Computed values

| Crystal | Symmetry | Method | Cell volume per atom [A^3/atom] |
|---|---|---|---|
| SrY2H8 | P4/mmm | SevenNet-l3i5 (machine-learned potential) | 14.6 |